Q: What does r2SCAN+rVV10 give for a Cl atom (bonded to Si, and to Hf of the surface; Cl-Si 2.14 Å, Cl-surface Hf 2.96 Å) of intact adsorbed SiMeCl3 on hydroxylated monoclinic HfO2(-111), with 2.3 terminal OH and 2.3 bridging OH per nm² (coverage 0.76 per nm²) (remark: at best metastable, as a reacted form is lower)?
A: The height h above the top non-H atom of the adsorbate-free slab is 1.3 angstrom.

Task: estimate the r2SCAN+rVV10 result for a Cl atom (bonded to Ta; Cl-Ta 2.26 Å) of intact adsorbed TaCl5 on H/Si₀.₅Ge₀.₅(100)-(2×1) with two H per dimer, one on each atom (coverage 0.82 per nm²) (remark: one random arrangement of the alloy).
Answer: height h above the top non-H atom of the adsorbate-free slab 5.3 angstrom

Q: What does r2SCAN+rVV10 give for a Cl atom (in Cl3Si; bonded to Si; Cl-Si 2.07 Å; one of 2 alike) of the adsorbed product of the step Si2Cl6 → SiCl3* + SiCl3* (SiCl3 = trichlorosilyl) on bare AlN(101̄0) surface (coverage 1.08 per nm²) (remark: the product may have lower forms)?
A: The height h above the top non-H atom of the adsorbate-free slab is 4.4 angstrom.

Task: estimate the r2SCAN+rVV10 result for a Cl atom (in Cl2HSi; bonded to Si; Cl-Si 2.07 Å) of reacted SiHCl3 (split into Cl2HSi (on O) and Cl (on Zn)) on fluorinated wurtzite ZnO(10-10), with 11.9 F per nm² (coverage 0.75 per nm²) (remark: the surface is metastable, as it has a lower form; other products may be lower).
Answer: height h above the top non-H atom of the adsorbate-free slab 1.0 angstrom